Simulation summary

HSE06+D3 run on BiSb3S3Te3 (Pm, no. 6), 2D sheet, number of layers: 2 (remark: doubtful) finished: CBM depth below vacuum = 4.32 eV
r²SCAN+SOC run on Rh2Si (Pnma), Sn substituting for Si, 1 in 8 (remark: doubtful: it includes the strain energy of another functional's geometry) finished: energy of substitution = 1.74 eV
HSE06 run on TiCuAl2 (P1), neutral Al vacancy (next to 9 Al and 3 Cu), 36-atom cell finished: density of states within about 0.4 eV of the Fermi energy = 0.531 states/eV per atom
rev-vdW-DF2 run on L12 TiRh3, Pd_Rh, substituted fraction x = 1/24 (remark: doubtful: it includes the strain energy of another functional's geometry) finished: energy of substitution = 0.02 eV
r2SCAN run on MnPt5 (Cmmm), (010) surface, 11.7 Å film finished: total magnetic moment per atom = 0.80 μB/atom
HSE12 run on La2Ni2GeSi (P4mm, no. 99), V_Ni^{0}, 24 atoms/cell finished: density of states within about 0.4 eV of the Fermi energy = 0.517 states/eV per atom
PBEsol run on Ca2Pb (Pnma), (100) surface, 18.4 Å film finished: CBM depth below vacuum = 2.53 eV
r2SCAN run on intermetallic La2Pd2Sn, thin film exposing the (100) face, ≈12-Å-thick layer with the outermost La substituted by Y, indices in the ordered crystal's lattice basis finished: calculated energy band gap = 0.00 eV